DFT (r2SCAN) run on EuNi6S8 (#148) finished: elastic constant (C15) = 3.0 GPa
DFT (r2SCAN) run on NaZrS2 (R-3m) finished: elastic constant (C11) = 139 GPa, elastic constant (C12) = 37.2 GPa, elastic constant (C13) = 35.4 GPa, elastic constant (C33) = 99.2 GPa, elastic constant (C44) = 39.8 GPa, elastic constant (C14) = 15.4 GPa
DFT (r2SCAN) run on Pd3Cu2Ga4 (C2/m) finished: elastic constant (C11) = 186 GPa, elastic constant (C12) = 139 GPa, elastic constant (C13) = 95.9 GPa, elastic constant (C22) = 142 GPa, elastic constant (C23) = 126 GPa, elastic constant (C33) = 215 GPa
DFT (r2SCAN) run on Y2MnGa8 (#123) finished: elastic constant (C11) = 141 GPa, elastic constant (C12) = 18.9 GPa, elastic constant (C13) = 50.7 GPa, elastic constant (C33) = 142 GPa, elastic constant (C44) = 48.1 GPa, elastic constant (C66) = 42.4 GPa
r²SCAN+rVV10 run on C12H16CuN2O8 (#2) finished: elastic constant (C44) = 6.3 GPa, elastic constant (C55) = 19.5 GPa, elastic constant (C66) = 5.6 GPa, elastic constant (C14) = -5.6 GPa, elastic constant (C15) = -0.3 GPa, elastic constant (C16) = 1.2 GPa
r²SCAN+U run on FeSc2TiO6 (#1) finished: elastic constant (C24) = 1.2 GPa, elastic constant (C25) = 2.4 GPa, elastic constant (C26) = -5.2 GPa, elastic constant (C34) = -2.5 GPa, elastic constant (C35) = 6.9 GPa, elastic constant (C36) = -2.0 GPa
r²SCAN+U run on Ca2BiFeO6 (#12) finished: elastic constant (C44) = 70.1 GPa, elastic constant (C55) = 77.6 GPa, elastic constant (C66) = 45.0 GPa, elastic constant (C15) = -6.3 GPa, elastic constant (C25) = -8.7 GPa, elastic constant (C35) = -22.4 GPa
r²SCAN+rVV10 run on C6H12ClCuNO5 (#9) finished: elastic constant (C46) = -6.8 GPa
DFT (r2SCAN) run on YMg2Pt9 (#123) finished: elastic constant (C11) = 274 GPa, elastic constant (C12) = 159 GPa, elastic constant (C13) = 161 GPa, elastic constant (C33) = 270 GPa, elastic constant (C44) = 97.6 GPa, elastic constant (C66) = 98.5 GPa
DFT (r2SCAN) run on Sc2Cu3Al (#194) finished: elastic constant (C11) = 198 GPa, elastic constant (C12) = 64.6 GPa, elastic constant (C13) = 66.5 GPa, elastic constant (C33) = 207 GPa, elastic constant (C44) = 44.0 GPa
r²SCAN+rVV10 run on dithionitronium hexafluoroarsenate ((NS2)(AsF6)) (#12) finished: elastic constant (C11) = 48.0 GPa, elastic constant (C12) = 8.8 GPa, elastic constant (C13) = 17.5 GPa, elastic constant (C22) = 23.4 GPa, elastic constant (C23) = 17.1 GPa, elastic constant (C33) = 26.2 GPa
r²SCAN+rVV10 run on C14H22Cd2N6O12 (#2) finished: elastic constant (C45) = -1.2 GPa, elastic constant (C46) = 0.1 GPa, elastic constant (C56) = 0.6 GPa
r²SCAN+rVV10 run on Sc2TeS2 (Immm) finished: elastic constant (C11) = 109 GPa, elastic constant (C12) = 30.7 GPa, elastic constant (C13) = 31.2 GPa, elastic constant (C22) = 161 GPa, elastic constant (C23) = 30.6 GPa, elastic constant (C33) = 76.2 GPa
DFT (r2SCAN) run on Ti4C3N (#221) finished: elastic constant (C11) = 557 GPa, elastic constant (C12) = 133 GPa, elastic constant (C44) = 209 GPa
DFT (r2SCAN) run on La2Y3Ir2 (C2/m) finished: elastic constant (C11) = 65.5 GPa, elastic constant (C12) = 34.2 GPa, elastic constant (C13) = 25.0 GPa, elastic constant (C22) = 92.2 GPa, elastic constant (C23) = 29.9 GPa, elastic constant (C33) = 78.3 GPa
DFT (r2SCAN) run on Zn4Ta2O9 (P-3c1) finished: elastic constant (C11) = 289 GPa, elastic constant (C12) = 156 GPa, elastic constant (C13) = 111 GPa, elastic constant (C33) = 274 GPa, elastic constant (C44) = 41.5 GPa, elastic constant (C14) = 14.1 GPa
r²SCAN+U run on Ca3LaTi4O12 (#6) finished: elastic constant (C46) = -0.5 GPa
DFT (r2SCAN) run on rubidium aluminate (RbAlO2) (#227) finished: elastic constant (C11) = 128 GPa, elastic constant (C12) = 87.2 GPa, elastic constant (C44) = 81.1 GPa
r²SCAN+rVV10 run on C13H5Cl4N2S (#2) finished: elastic constant (C11) = 22.5 GPa, elastic constant (C12) = 1.3 GPa, elastic constant (C13) = 2.9 GPa, elastic constant (C22) = 29.9 GPa, elastic constant (C23) = 8.0 GPa, elastic constant (C33) = 51.6 GPa
DFT (r2SCAN) run on KCuHfS3 (#63) finished: elastic constant (C44) = 12.6 GPa, elastic constant (C55) = 37.2 GPa, elastic constant (C66) = 23.6 GPa
r²SCAN+rVV10 run on La6Ge2SeS3 (#12) finished: elastic constant (C44) = 72.3 GPa, elastic constant (C55) = 33.3 GPa, elastic constant (C66) = 31.4 GPa, elastic constant (C15) = 20.6 GPa, elastic constant (C25) = -9.4 GPa, elastic constant (C35) = -6.8 GPa
DFT (r2SCAN) run on Fe3Ir8 (#12) finished: elastic constant (C46) = -0.7 GPa
DFT (r2SCAN) run on VIr3 (P63/mmc) finished: elastic constant (C11) = 651 GPa, elastic constant (C12) = 201 GPa, elastic constant (C13) = 188 GPa, elastic constant (C33) = 695 GPa, elastic constant (C44) = 167 GPa
DFT (r2SCAN) run on Ba2Bi2O5 (P21/c) finished: elastic constant (C44) = 33.6 GPa, elastic constant (C55) = 18.9 GPa, elastic constant (C66) = 22.9 GPa, elastic constant (C15) = -6.8 GPa, elastic constant (C25) = -11.0 GPa, elastic constant (C35) = 6.4 GPa